* wz-ZnO:Na,B with 8.33% Na and 8.33% B as percentages of all cation sites, unstressed, disorder represented by a single Zn40Na4B4O48 quasirandom cell: DFT (PBEsol) (remark: the same calculation in HSE06 missed its lab check) calculated band gap (counting any defect levels) 0.82 eV
* layered Ruddlesden-Popper perovskite Sr4Zr3O10, (001) epilayer with -2% biaxial strain, sp. gr. P21/c: HSE06 on r²SCAN+rVV10 geometries (remark: not checked against measurements; the Ruddlesden-Popper cell can't hold tilts that may lower it) calculated band gap 5.48 eV
* Gd-doped antipolar orthorhombic Pbca ZrO2 with 12.5% Gd on the cation sites and 3.12% charge-compensating O vacancies on the O sites, film constrained in plane to the (111) net of the polar phase, biaxially strained by -2%, own lowest-energy orientation, alloy modeled by one Zr28Gd4O62 SQS: HSE06 on r²SCAN+rVV10 geometries (remark: not checked against measurements; 4f levels left out) calculated band gap (counting any defect levels) 5.32 eV
* monoclinic (P21/c) Hf0.5Zr0.5O2 with La on 6.25% and Y on 6.25% of cation sites and compensating vacancies on 3.12% of O sites, unstressed, disorder represented by a single Hf14Zr14La2Y2O62 quasirandom cell: HSE06 hybrid DFT (remark: not checked against measurements) calculated band gap (counting any defect levels) 5.09 eV